formula & space group & case & method & result \\
\hline
cubic Sc2O3 & Ia-3, No. 206 & on the lattice of In2O3 & DFT-PBE & mean nearest-neighbor separation 2.198 angstrom; average Sc-site bond length (6 nearest neighbors) 2.212 angstrom \\
orthorhombic SbAlPAs & Pmn21, No. 31 & - & B3LYP & calculated electronic band gap 0.00 eV \\